DFT results

Within PBEsol on r2SCAN geometries, one impact of a neutral 15 eV He atom on bare W(100) (incident along the normal, on a line that passes 1.46 Å from W at the top and 1.59 Å from W at the top, slab at 0 K) (remark: not checked against measurements; one trajectory, not a mean; too near zero to tell its sign) is found to have a net energy change of the relaxed slab plus any departed species at rest, relative to the pristine slab and the free projectile of -0.01 eV.
Within HSE06 on r2SCAN geometries, a Zn atom (neighbours O at 1.90, 1.91, 1.99 and 2.03 Å; nearest metal Zn at 2.86 Å; 4.37 Å from the defect) at an O vacancy holding two H (charge +1; as two H on metals; the missing O was bonded to 3 In and 1 Zn; nearest metals Zn at 1.7 Å, In at 2.3 Å, In at 2.3 Å, In at 2.5 Å and Zn at 3.0 Å) in amorphous InGaZnO4 (remark: a learned potential made the glass; the structure isn't a minimum in HSE06; this form is never the stable one in HSE06) is found to have a l = 0 component of the spin population in the atom's PAW augmentation sphere of 0.001 electrons, a l = 1 projected spin population in the atom's PAW augmentation sphere of 0.002 electrons and a d component of the site-projected spin magnetisation (PAW sphere) of 0.002 electrons.
A surface N atom (bonded to H and Si, and to C of the adsorbate; donating an H bond to N; 0.6 Å below the adsorbate-free surface's top heavy atom) beside reacted hexafluorobutadiene (split into C4F5 (on N) and F (on Si)) on a-Si₃N₄ with 4.3 NH₂/nm² and 4.3 NH/nm² (coverage 0.86 × 10¹⁴ cm⁻²) was studied in r2SCAN on r2SCAN+rVV10 geometries (remark: one small patch, and a learned potential made the glass; the surface is metastable, as it has a lower form; other products may be lower), where its initial-state Bader charge of N (no core hole) equals -1.64 e and its final-state Bader charge of N, including the core-hole charge equals -1.44 e.
The etch step *OH + *OH → *O + H2O(g) (H2O forming from OH and a neighbouring OH; once the site has reacted with 2 HF) on bare a-HfO₂ (1.19 nm² slab cell) was studied in rev-vdW-DF2//r2SCAN+rVV10 (remark: not checked against measurements; a better way to the gas may need less; one patch of a glass that a learned potential made; the initial surface may have a lower form), where its overall barrier including desorption (largest rise from any state to a later one) equals 1.94 eV.
Within ωB97X-D3(BJ), gaseous GaBr⁻ (doublet, anion of: gallium monobromide) is found to have a ZPE correction of 0.012 eV and an ω_harm of 189 cm^-1.
Within r2SCAN on r2SCAN+rVV10 geometries, a free-standing α-Al₂O₃(10-10) slab (corundum, R-3c) with 12 cation layers (6 adsorbed HF per face per 62 Å² surface unit cell, indices based on a 4.8 × 4.8 × 13.0 Å unit cell) (remark: not checked against measurements) is found to have a specific surface energy (mean of both faces, relative to the crystal and free HF at 0 K) of -1.14 J/m2, a relative energy (bulk R-3c corundum plus free HF at 0 K taken as zero) of -183.2 meV per cation and a ΔE_ads per HF vs. the bare slab (exothermic if negative) of -2.270 eV.
The recoil ejection of Ge from the surface of bare Ge(111), with adatoms and rest atoms (2×2) (kick along the outward normal to the Ge atom, which has 3 Ge-Ge bonds to the surface and lies 0.73 Å below the highest atom, 1.66 nm² cell at 0 K) was studied in PBEsol on r2SCAN geometries (remark: the same calculation in r2SCAN missed its lab check on differences between elements' cohesive energies), where its single-point removal energy of neutral Ge with no geometry optimization equals 5.34 eV.
Within scalar-relativistic PBE0, a free pair of neutral arsenic and lanthanum atoms (lowest electronic state found, relative to the separated-atom limit) (remark: not checked against measurements) is found to have an interatomic potential at 1.3 Å of 65.39 eV, an interatomic potential at 1.4 Å of 43.49 eV, an interatomic potential at 1.5 Å of 28.42 eV, an interatomic potential at 1.6 Å of 17.88 eV, an interatomic potential at 1.8 Å of 5.554 eV and an interatomic potential at 2 Å of -0.214 eV.